Computed values

Within r²SCAN+rVV10, an N atom (in C4H12NOSi; bonded to 2 C and Si; accepting an H bond from O) of the adsorbed product of the step O-SiH2(NEt2)* + N2O → O-SiH(NEt2)(OH)* + N2 (earlier: SiH2(NEt2)2 binds at O-H and loses NEt2 as HNEt2) on (101) face of alpha-cristobalite SiO2 carrying 4.9 hydroxyls per square nanometre as single silanols (adsorption density 0.61 nm⁻²) (remark: the product may have lower forms) is found to have a bond length N-C of 1.48 Å, a bond length N-Si of 1.72 Å, a hydrogen-bond length from H to its acceptor (accepted from O) of 2.11 Å and a height above the adsorbate-free surface's top heavy atom of 1.8 Å.
An N atom (bonded to C and N, and to 2 Mo of the surface) of intact adsorbed benzotriazole on bare Mo(110) (coverage 0.89 per nm²) was studied in r²SCAN+rVV10, where its bond length N-C equals 1.40 Å, its bond length N-N equals 1.41 Å, its shortest bond length N-Mo (to the surface) equals 2.22 Å, its longest bond length N-Mo (to the surface) equals 2.30 Å and its height above the adsorbate-free surface's top heavy atom equals 1.7 Å.
An N atom (in C4H12NSi; bonded to 2 C and Si, and to Al of the surface) of reacted SiMe2(NMe2)2 (split into C4H12NSi (on Al and O) and C2H6N (on Al)) on clean α-Al2O3(0001) (adsorption density 0.73 nm⁻²) was studied in r²SCAN+rVV10 (remark: other products may be lower), where its bond length N-C equals 1.49 Å, its bond length N-Si equals 1.88 Å, its bond length N-Al (to the surface) equals 1.92 Å and its height above the adsorbate-free surface's top heavy atom equals 2.1 Å.
Within r²SCAN+rVV10, an N atom (in C6H18HfN3; bonded to 2 C and Hf) of the adsorbed product of the step Hf(NMe2)4 → Hf(NMe2)3* + NMe2* on pristine rhodium (111) substrate (adsorption density 1.01 nm⁻²) (remark: the product may have lower forms) is found to have a bond length N-C of 1.45 Å, a bond length N-Hf of 2.05 Å and a height above the adsorbate-free surface's top heavy atom of 3.8 Å.
An N atom (bonded to 2 C and Ga; one of 3 alike) of gaseous tris(diethylamido)gallium (Ga(NEt2)3) (one molecule in free space) was studied in r²SCAN+rVV10, where its bond length N-C equals 1.45 Å and its bond length N-Ga equals 1.83 Å.
Within r²SCAN+rVV10, an N atom (bonded to 2 C and Zr; one of 2 alike) of intact adsorbed ZrCp(NMe2)3 on a-Si3N4 with 4.3 NH2/nm² and 4.3 NH/nm² (adsorption density 0.86 nm⁻²) (remark: one small patch, and a learned potential made the glass; the surface is metastable, as it has a lower form; partly dissociated, with a bond stretched by over 18%; a bond of the surface opens) is found to have a bond length N-C of 1.45 Å, a bond length N-Zr of 2.08 Å and a height above the adsorbate-free surface's top heavy atom of 1.9 Å.
An N atom (in C2H6NSi; bonded to 2 C and Si) of reacted SiH3(NMe2) (split into C2H6NSi (on Ir) and 3 × H (on Ir)) on bare Ir(111) (coverage 0.98 per nm²) was studied in r²SCAN+rVV10 (remark: other products may be lower), where its bond length N-C equals 1.45 Å, its bond length N-Si equals 1.68 Å and its height above the adsorbate-free surface's top heavy atom equals 3.4 Å.
An N atom (in C6H18N3Sn; bonded to 2 C and Sn, and to Al of the surface) of reacted Sn(NMe2)4 (split into C6H18N3Sn (on Al and Ru) and C2H6N (on Al and Ru)) on clean RuAl(110) surface (adsorption density 1.00 nm⁻²) was studied in r²SCAN+rVV10 (remark: other products may be lower), where its bond length N-C equals 1.47 Å, its bond length N-Sn equals 2.29 Å, its bond length N-Al (to the surface) equals 2.05 Å and its height above the adsorbate-free surface's top heavy atom equals 2.3 Å.